DFT results

Compound	Case	Theory	Remark	Reactant adsorption energy (negative if bound) [eV]	ΔE (separated reactants → separated products) [eV]	Energy of reaction from infinitely separated reactants to surface-bound products prior to desorption [eV]	Desorption energy E_des of the volatile product [eV]
Ge(110) with a monolayer of H (one on each outermost Ge atom)	etch step (*Ge)(*GeH)2Ge• + CH2F2(g) → (*Ge)(*GeH)2GeF + CH2F(g) (the dangling bond taking F from CH2F2), A_cell = 1.36 nm²	RPBE//r2SCAN+rVV10	not checked against measurements	0.07	0.44	0.53	-0.09